Calculated properties

r²SCAN predicts that PtCoGeSi in P4mm has a mass density of 10.84 g/cm^3, an average distance from each atom to its closest neighbor of 2.360 Å, a unit-cell parameter a of 3.314 Å, a c lattice constant of 4.947 Å and a ⟨d<sub>NN</sub>⟩ (Co site, 10-fold coordination) of 2.630 Å.